Calculated properties

Task: estimate the PET-OMAD-S (machine-learned potential) result for BaCd2PAs in P4mm.
Answer: volume 29.0 Å³/atom

Task: estimate the rev-vdW-DF2 result for VO4 in C2/c.
Answer: volume 11.7 Å³/atom